DFT results

K$_2$Pt$_2$Ge [C2/c, No. 15] by r2SCAN => ΔH$_f$ -0.4 eV atom⁻¹
Zn$_3$Si$_2$O$_7$ [C222$_1$, No. 20] by r2SCAN => incompressibility 103 GPa
CuAlOTe [P4/nmm, No. 129] by Meep, on r2SCAN => wire-grid extinction ratio (ER) at λ = 365 nm 17.4 dB, 365 nm transmittance as a wire-grid polarizer 63 %
AgInMo$_2$O$_8$ [P2/c, No. 13], temperature: 300 by HSE06 => phonon thermal conductivity in the direction of highest conductivity at room temperature from HSE06 Boltzmann transport calculations 2.35 W/m·K, average lattice thermal conductivity without isotope scattering at room temperature from the Boltzmann transport equation using HSE06 1.49 W/m·K, fraction of the scattering of heat-carrying phonons arising from four-phonon (4ph) processes in an HSE06 Boltzmann transport calculation at room temperature 10.9 %, cutoff MFP giving half of the total lattice thermal conductivity at room temperature by the BTE with the HSE06 hybrid functional 3.9 nm, HSE06 lattice thermal conductivity in the a direction at room temperature from the phonon BTE 0.95 W/m·K, κ$_{ph}$,b (300 K, HSE06 BTE) 1.14 W/m·K
NOF [Pnma, No. 62] by HSE06 => calculated E$_{gap}$ 4.7 eV
AlCl3 [I4132], (100) surface by r2SCAN => surface energy σ 0.1 J/m2
Th$_2$Pa$_2$O$_9$ [P$\bar{3}$m1, No. 164], temperature: 300 by r2SCAN => c-axis phonon thermal conductivity κ$_{ph}$ at room temperature (Boltzmann transport equation, r²SCAN meta-GGA) 4.22 W/m·K
TlIn7S8 [R3m] by r2SCAN+rVV10 => G 17 GPa, Young's modulus E 43 GPa
Ba3SiO [Pnma] by r2SCAN+rVV10 => average volume per atom 30 Å3/atom
MgZnO2 [R-3m], temperature: 300, mass of: Zn, mass: 24.3 by Boltzmann equation in the hybrid HSE06, with Zn's mass set to 24.3 => κ$_C$/(κ$_P$ + κ$_C$) at room temperature (phonon BTE, HSE06, mass substitution on one element) 2.71 %, four-phonon scattering fraction for heat-carrying phonons at room temperature (BTE, HSE06, one element's mass changed) 13.7 %, 50% heat accumulation mean free path Λ$_{50}$ at room temperature from the Boltzmann transport equation (HSE06, mass substitution on one element) 15.6 nm, a-axis lattice thermal conductivity at room temperature (BTE, HSE06, atomic mass of one element modified) 21.11 W/m·K, HSE06 phonon thermal conductivity in the b direction at room temperature from Boltzmann transport theory with one element's mass artificially altered 21.11 W/m·K, c-axis lattice thermal conductivity κ$_l$ at room temperature from Boltzmann transport with the HSE06 hybrid functional and a modified mass for one element 19.28 W/m·K
Lu$_2$Sc$_2$Te$_3$Se$_2$S$_2$(010) surface [P$\bar{1}$, No. 2] by r2SCAN => surface energy σ 0.3 J/m2
NaCa$_2$Y$_2$AsS$_4$ [C2/m, No. 12] by r2SCAN+rVV10 => ΔH$_f$ -2.2 eV atom⁻¹